First-principles data

BiTeO4 (space group Cc)
functional: DFT-PBEsol
largest longitudinal piezoelectric stress coefficient: 2.40 C/m²
largest longitudinal piezoelectric strain coefficient: 23.07 pC/N
largest longitudinal piezoelectric voltage coefficient: 59.7 mV m/N
largest piezoelectric shear coefficient: 55.8 pC/N
hydrostatic piezoelectric coefficient: 4.8 pC/N
largest coupling of a longitudinal thickness vibration: 7.8 %

WZrLi2O6 (space group R3)
functional: DFT-PBEsol
largest longitudinal piezoelectric stress coefficient: 3.07 C/m²
largest longitudinal piezoelectric strain coefficient: 17.1 pC/N
largest longitudinal piezoelectric voltage coefficient: 39.9 mV m/N
largest piezoelectric shear coefficient: 34.0 pC/N
hydrostatic piezoelectric coefficient: 3.0 pC/N
largest coupling of a longitudinal thickness vibration: 10.9 %